Computed values

amorphous Si3N4 bearing 4.3 NH2 groups and 4.3 NH groups per square nanometer, O atom (bonded to O, and to Si of the surface) of intact adsorbed O3, adsorbate coverage of 0.86 per nm² / PBEsol ΔSCF on r2SCAN+rVV10 geometries (remark: its lab check passed, but had no case like this; one small patch, and a learned potential made the glass; the surface is metastable, as it has a lower form; at best metastable, as a reacted form is lower; less sure, as electrons probably drifted into a level that the hole pulls down) / core-level O 1s binding energy (from the vacuum level of the adsorbate-free surface, calibrated to one measured line) 536.63 eV
amorphous mixed oxide of indium, gallium and zinc in the atomic proportions 3:1:1, Ga atom (bonded to 4 O; 3.41 Å from the defect) at an O vacancy holding two H (charge +2; as one H on metal and a hydroxyl; the missing O was bonded to 1 In and 3 Zn; nearest metals In at 2.0 Å, Zn at 2.1 Å, Zn at 2.3 Å, Zn at 2.8 Å and Zn at 3.1 Å) / r²SCAN (remark: such values missed their lab check; a learned potential made the glass) / quadrupole coupling C_Q of ⁷¹Ga -21.0 MHz / field-gradient asymmetry η 0.69